Task: estimate the B3LYP-D4/C-PCM with 12 explicit outer waters result for the neutral complex [Ge(C6H4O2)(H2O)] in water (trigonal pyramidal, singlet, ligand bound by 2 phenolic O; ligand, in any protonation state: catecholate).
Answer: mean interatomic distance from Ge to the ligand's phenolic O 1.940 Å, d_avg(Ge–OH₂) 2.054 Å, number of H-bonds donated to outer-shell waters 2 and total number of HBs accepted from the outer solvating waters 3

Task: estimate the B3LYP-D4/C-PCM with 12 explicit outer waters result for the monoanion [Ge(C9H6NO)(OH)4]⁻ in water solution (octahedral, singlet, ligand bound by 1 phenolic O and 1 ring N; ligand, in any protonation state: 8-hydroxyquinolinate).
Answer: mean interatomic distance from Ge to the ligand's phenolic O 2.000 Å, mean Ge–N_ring bond distance 2.096 Å, mean Ge–OH bond distance 1.878 Å, number of H-bonds donated to outer-shell waters 4 and total number of HBs accepted from the outer solvating waters 6